First-principles data

G0W0 from r2SCAN gives orthorhombic zinc monoantimonide (using the r²SCAN-relaxed structure) a calculated lowest direct bandgap of 0.88 eV.
QSGW predicts that tetraboron carbide (Cm) (using the r²SCAN-relaxed structure) has a calculated lowest direct bandgap of 4.69 eV. When B4C (R-3m) is measured, the band gap is 2.09 eV (boron carbide, exact stoichiometry not stated; later revised value).